First-principles data

Formula & Symmetry & Case & Method & Remark & Result & experimental value \\
\hline
V5Si3 & P63/mcm & Mo substituting for V (8-fold site), 1 in 20 & DFT-r2SCAN & doubtful & M$_{tot}$ per cell 8.097 μ_B & - \\
willemite-II Si3N4 & I-43d & Al substituting for Si, 1 in 12 & DFT-PBEsol & - & a-axis length 6.489 Å; average distance from the dopant site to its 4 nearest neighbors 1.859 Å; ΔV/V (per-atom volumes) 1.511 % & - \\
orthorhombic InLiSe$_2$ & - & neutral antisite lithium on the indium sublattice, 32-atom cell, from the pure elements & DFT-r2SCAN & doubtful: it includes the strain energy of another functional's geometry & E$_{form}$ 2.37 eV & - \\
(11$\bar{2}$0)-oriented PdPtK$_4$ surface & R$\bar{3}$m & 8.0 Å film & PET-MAD-S 1.6 (machine-learned potential) & - & E$_{surf}$ 0.27 J/m² & - \\
BiSbIBr$_5$ & - & sheet & DFT-PBE & - & average nearest-neighbor distance ⟨d$_{NN}$⟩ 2.879 Å; thickness between the outermost atoms 3.555 Å; a-axis length 7.304 Å; lattice parameter b 7.408 Å; average distance from I to its 2 nearest neighbors 3.069 Å; average distance from Br to its 2 nearest neighbors 2.883 Å & - \\
rucklidgeite (Bi$_2$PbTe$_4$) & - & neutral lead monovacancy, 28-atom cell, from the pure elements & r²SCAN+rVV10 & doubtful: it includes the strain energy of another functional's geometry & E$_{form}$ 2.45 eV & - \\
Fe7Co & I4/mmm & under -2.4% of biaxial strain in the (001) plane & DFT-PBEsol & doubtful & electronic density of states near the Fermi level (within about 0.4 eV) 0.804 states/eV per atom & - \\
Ga3AlP2As2 & Cm & - & DFT-PBE & - & a-axis length 13.19 Å; lattice parameter b 3.977 Å; c lattice constant 6.883 Å; ρ$_{calc}$ 4.183 g/cm3; average nearest-neighbor distance ⟨d$_{NN}$⟩ 2.412 Å; ∠(a, c) of the conventional cell 100.0 ° & - \\
GaScGeSiO$_7$ & P1 & - & DFT-r2SCAN & - & orientationally averaged effective hole mass (harmonic average) 2.982 m_0; arithmetic mean of the Voigt and Reuss shear moduli 64.39 GPa; VRH Young's modulus 169.9 GPa; Poisson's ratio (Voigt–Reuss–Hill average) 0.320; longitudinal sound velocity v$_l$ (polycrystalline) 7.441 km/s; transverse sound velocity v$_t$ of the polycrystalline aggregate 3.830 km/s & - \\
Pd$_2$SbHg & Fm$\bar{3}$m & neutral antimony monovacancy, 32-atom cell & DFT-PBEsol & - & electronic density of states near the Fermi level (within about 0.4 eV) 0.390 states/eV per atom & - \\
zincblende AlAs & F$\bar{4}$3m & - & HSEsol & - & computed band gap 2.08 eV & band gap 2.17 eV (300 K) \\
Na3As-type Na$_3$Sb & - & neutral copper interstitial, 24-atom cell & DFT-PBEsol & doubtful: the moment doesn't fit the electron count, so bands are partly filled on this k-mesh & M$_{tot}$ per cell 0.702 μ_B; largest on-site spin moment 0.011 μ_B & - \\